Crystal & Symmetry & Case & Method & Remark & Result \\
\hline
SiC & F-43m & in shear on (111) along [-1-12], other stresses relaxed & r2SCAN & - & strain normal to the plane (at 21% shear strain) 1.6 %; strain normal to the plane (at 24.5% shear strain) 2.4 %; strain normal to the plane (at 28% shear strain) 3.2 %; strain normal to the plane (at 30.4% shear strain) 3.9 %; strain normal to the plane (at 31.5% shear strain) 4.2 %; strain normal to the plane (at 32.4% shear strain) 4.6 % \\
TiN & Fm-3m & fully relaxed (110)[1-10] shear deformation & r2SCAN & past the first instability in r2SCAN & strain normal to the plane (at 14% shear strain) 2.7 %; strain normal to the plane (at 17.5% shear strain) 4.3 %; strain normal to the plane (at 21% shear strain) 6.1 %; strain normal to the plane (at 24.5% shear strain) 8.0 % \\
RuAl & Pm-3m & biaxial tension, ε_xx = ε_yy, σ_zz = 0, z ⊥ (111) & r2SCAN & run without spin, though a magnetic state lies lower at the highest stress; past the first instability in r2SCAN & strain normal to the plane (at 10% biaxial strain) -4.1 %; strain normal to the plane (at 12% biaxial strain) -4.7 %; strain normal to the plane (at 14% biaxial strain) -5.1 %; strain normal to the plane (at 16% biaxial strain) -5.6 %; strain normal to the plane (at 18% biaxial strain) -6.0 %; strain normal to the plane (at 20% biaxial strain) -6.5 % \\
Si & Fd-3m & ordered alloy with Al substituting for 1 of 16 Si atoms, neutral Si15Al supercell, space group F-43m, (111)[11-2] shear, all other stress components relaxed & r2SCAN & - & strain normal to the plane (at 21% shear strain) -0.3 %; strain normal to the plane (at 24.5% shear strain) -0.5 %; strain normal to the plane (at 28% shear strain) -0.6 %; strain normal to the plane (at 31.5% shear strain) -0.8 %; strain normal to the plane (at 35% shear strain) -1.2 %; strain normal to the plane (at 38.5% shear strain) -1.5 % \\
ZnO & P63mc & wurtzite structure, in shear on (10-11) along [-12-10], other stresses relaxed & r2SCAN & - & strain normal to the plane (at 31.5% shear strain) 1.2 % \\
Ni & Fm-3m & fully relaxed (111)[11-2] shear deformation & PBEsol & - & strain normal to the plane (at 15.8% shear strain) 1.2 %; strain normal to the plane (at 17.5% shear strain) 1.4 % \\
HfO2 & P2_1/c & baddeleyite structure, a < b < c, β = 100°, (110)[00-1] shear, all other stress components relaxed & r2SCAN & - & strain normal to the plane (at 1.4% shear strain) 0.0 %; strain normal to the plane (at 3.5% shear strain) -0.1 %; strain normal to the plane (at 7% shear strain) -0.1 %; strain normal to the plane (at 8.8% shear strain) -0.2 %; strain normal to the plane (at 10.5% shear strain) -0.1 %; strain normal to the plane (at 11.3% shear strain) -0.1 % \\
CeO2 & Fm-3m & CaF2-type, under pure shear stress on (111) along [11-2] & r2SCAN & past the first instability in r2SCAN & strain normal to the plane (at 21% shear strain) 3.6 %; strain normal to the plane (at 24.5% shear strain) 4.3 %; strain normal to the plane (at 28% shear strain) 4.8 %; strain normal to the plane (at 31.5% shear strain) 4.6 %; strain normal to the plane (at 35% shear strain) 3.2 % \\